Calculated properties

BiAlS2 (space group R-3m), (11-20) surface plane, 5.2 Å film; rev-vdW-DF2 (remark: doubtful: it includes the strain energy of another functional's geometry); surface energy per unit area 0.64 J/m²
VY2O5 (space group C2/c); GGA-PBEsol; calculated largest energy gap near the Fermi level 2.963 eV; calculated ε(lowest unoccupied) − ε(highest occupied) 0.121 eV